{"compound": "Ca-Mg-Cu compound CaMg2Cu4", "space_group": "I4/mmm", "system": "(100) surface plane, 6.6 Å film", "method": "SG4", "work function φ [eV]": 3.98}
{"compound": "titanium sulfide (TiS2)", "space_group": "C2/m", "system": "nanosheet, 4 layers", "method": "DFT (LDA)", "work function φ [eV]": 6.04}
{"compound": "SrAu2Ga2Sn", "space_group": "P-3m1", "system": "(11-20) surface, 9.0 Å film", "method": "DFT-PBEsol", "work function φ [eV]": 3.84}
{"compound": "gray As", "space_group": "R-3m", "system": "nanosheet, 4 layers", "method": "DFT (LDA)", "work function φ [eV]": 4.70, "lab value": "As (R-3m): work function = 3.75 eV (polycrystal, not well substantiated, photoelectric)"}
{"compound": "Ta2WMn", "space_group": "P4/mmm", "system": "(110) surface, 8.8 Å film", "method": "TASK", "remark": "doubtful: a missing or small moment may come from starting with too little spin, or none", "work function φ [eV]": 4.44}
{"compound": "Mg-Sc-Rh-Pd compound MgScRhPd", "space_group": "F-43m", "system": "(110) surface plane, 8.9 Å film", "method": "BLYP", "work function φ [eV]": 3.26}
{"compound": "titanium cobalt nickel silicide (TiCo2NiSi2)", "space_group": "Pmn21", "system": "(100) surface plane, 5.4 Å film", "method": "DFT-HSE06", "work function φ [eV]": 4.59}
{"compound": "Mo-Ni-Zn compound MoNi2Zn", "system": "film with its surfaces parallel to the (110) planes, about 7 Å thick, with W for the outermost Mo", "method": "DFT-r2SCAN", "work function φ [eV]": 4.55}
{"compound": "Ta-V-Mo compound Ta4VMo", "space_group": "P4/mmm", "system": "(110) surface plane, 9.0 Å film", "method": "DFT-HSE06", "work function φ [eV]": 4.87}
{"compound": "Pt-Au compound Pt5Au", "space_group": "P4/mmm", "system": "(110) surface plane, 7.9 Å film", "method": "DFT-HSE06", "work function φ [eV]": 5.63}
{"compound": "titanium vanadium carbide (TiVC)", "space_group": "I-42d", "system": "(110) surface plane, 4.8 Å film", "method": "v2-sregTM", "remark": "doubtful: the cells may be in different spin or electronic states, so their differences needn't come from the stated change", "work function φ [eV]": 3.08}
{"compound": "cadmium oxide (CdO)", "system": "film with its surfaces parallel to the (10-10) planes, about 13 Å thick, with S for the outermost O", "method": "optB86b-vdW", "work function φ [eV]": 5.62}
{"compound": "hafnium ruthenium antimonide (HfRuSb)", "space_group": "F-43m", "system": "(110) surface plane, 17.7 Å film", "method": "DFT-HSE06", "work function φ [eV]": 4.04}
{"compound": "Sc5MnCu4", "space_group": "P4/mmm", "system": "(110) surface, 6.7 Å film", "method": "DFT-HSE06", "work function φ [eV]": 3.37}
{"compound": "zirconium indium nitride (Zr2InN)", "space_group": "R-3m", "system": "(11-20) surface plane, 6.5 Å film", "method": "DFT-PBEsol", "work function φ [eV]": 3.28}
{"compound": "tantalum molybdenum selenide (TaMoSe4)", "space_group": "Cm", "system": "nanosheet, 2 layers", "method": "BEEF-vdW", "remark": "doubtful", "work function φ [eV]": 5.51}
{"compound": "Pt-Ga-Al compound PtGaAl4", "space_group": "I41/amd", "system": "(110) surface plane, 4.2 Å film", "method": "TASK", "work function φ [eV]": 4.41}
{"compound": "Co-Pd-Ni compound CoPdNi3", "space_group": "R3m", "system": "(11-20) surface plane, 5.1 Å film", "method": "DFT-PBEsol", "work function φ [eV]": 4.65}
{"compound": "Au-In compound Au2In3", "system": "film with its surfaces parallel to the (0001) planes, about 13 Å thick, with Cu for the outermost In", "method": "DFT-r2SCAN", "work function φ [eV]": 4.94}
{"compound": "indium bismuth oxide (In2BiO5)", "space_group": "C2/c", "system": "(100) surface plane, 10.3 Å film", "method": "BEEF-vdW", "remark": "doubtful: the cell's symmetry or starting geometry may have kept it from a lower structure", "work function φ [eV]": 5.89}
{"compound": "Ni4Au2Si7", "system": "(001) film, about 8 Å thick, with Co for the outermost Ni", "method": "DFT-HSE06", "work function φ [eV]": 4.77}
{"compound": "Co2CuAl3", "space_group": "P4/mmm", "system": "(110) surface, 8.0 Å film", "method": "DFT-HSE06", "work function φ [eV]": 4.69}
{"compound": "TaW2SnS8", "space_group": "Cm", "system": "sheet, 2 layers", "method": "mBEEF", "work function φ [eV]": 6.17}
{"compound": "Yb-Zn-Pb compound YbZnPb", "space_group": "P63mc", "system": "(10-10) surface plane, 12.2 Å film", "method": "DFT-r2SCAN", "work function φ [eV]": 4.30}